DFT results

At the r²SCAN level, γ-Ti3O5 (C2/c) shows a maximum on-site magnetic moment of 0.51 μB, a Js of 0.27 T, an absolute value of the spin polarization at EF of 94 % and a magnetic energy difference ΔE = E_other − EFM (lowest-energy other order) of 4 meV per magnetic atom.
According to r²SCAN, NaCl (P63/mmc) has an E_form of -2.04 eV per atom. Experimentally, NaCl (Fm-3m) has a formation enthalpy of -411 kJ/mol (298 K, bomb calorimetry).
According to RPA, on RPBE's structures, β-MgPd3 (111) (Pm-3m, No. 221) (sites: 1) has an E_ads(O) from the RPA of 0.64 eV.
At the r²SCAN level, the (0001) surface of Lu2CoRu3 (R-3m) (another cut) shows a γ_surf of 2.10 J m⁻².
According to r²SCAN, Co9Ge4B2 (110) (I-42m, No. 121) has a r²SCAN ΔE_ads(O) of -0.24 eV, a r²SCAN ΔE_ads(N) of -0.34 eV and a nitrogen adsorption energy minus oxygen adsorption energy with the r2SCAN meta-GGA functional of -0.101 eV.
According to GGA-PBEsol, Cs3GaO3 (C2/m) has a computed E_gap of 2.90 eV.
At the DD-r2SCANH with spin-orbit coupling level, Ba2HfS4 (I4/mmm) shows a computed E_gap of 2.05 eV.
According to r²SCAN, Ti5N2 (C2/c) has an E_form of -1.22 eV per atom.